Computed values

| Formula | Space group | Case | Theory | Remark | A$_{iso}$(¹⁷⁷Hf) [MHz] | Axial part (A∥ − A$_{iso}$)/2 of the ¹⁷⁷Hf hyperfine tensor [MHz] |
|---|---|---|---|---|---|---|
| monoclinic HfO2 | P21/c | vacancy of O, charge +1, spin 1/2, on the O site with 3 Hf at a mean 2.08 Å, about C1 symmetry, nucleus: Hf with 7 O at 2.04 to 2.24 Å, 6.25 Å from the atom with the most spin | DFT-HSE06 | hardly checked against measurements for such a metal; the orbital term is left out, and may be large; the isotropic part lacks core polarization | 10.9 | 0.47 |